Simulation summary

[PBE] hexagonal AlGaIn₂O₆ in #187, neutral O monovacancy (V_O) (next to 3 Ga), pure-element reservoirs, 30-atom supercell: formation energy = 4.1 eV